DFT results

barium aluminum tantalate (Ba2AlTaO6) (space group No. 123) was studied in r²SCAN (remark: doubtful), where its effective mass of electrons equals 0.44 m0.
Ge3 O4 Sn1 (space group No. 6) was studied in LDA, where its effective mass of electrons equals 0.61 m0.